First-principles data

[GGA-PBEsol] Ba3GeSe4 (P4/mmm), on the lattice of Ba3GeS4: strong-absorption onset (α = 10 μm⁻¹) = 1.434 eV, optical reflectance for 589 nm light = 39.66 %, refractive index at 589 nm = 3.351, optical extinction coefficient at a wavelength of 589 nm = 1.812, refractive index at 193 nm = 2.141, optical extinction coefficient at a wavelength of 193 nm = 1.892
[GGA-PBEsol] SrBaAs2O6 (Cm): strong-absorption onset (α = 10 μm⁻¹) = 1.872 eV, optical reflectance for 589 nm light = 27.22 %, refractive index at 589 nm = 2.970, optical extinction coefficient at a wavelength of 589 nm = 0.750, refractive index at 193 nm = 2.400, optical extinction coefficient at a wavelength of 193 nm = 0.703